DFT results

formula & space group & method & plasma frequency [eV] & v$_{F}$,rms [×10⁵ m/s] & bulk resistivity × electron mean free path [×10⁻¹⁶ Ω m²] & minimum unscreened plasma frequency [eV] & maximum plasma frequency [eV] & ρ$_{0λ}$ along the best axis [×10⁻¹⁶ Ω m²] \\
\hline
CoNi5Ir2 & Pbam & r2SCAN meta-GGA & 5.43 & 3.63 & 7.71 & 5.28 & 5.63 & 6.95 \\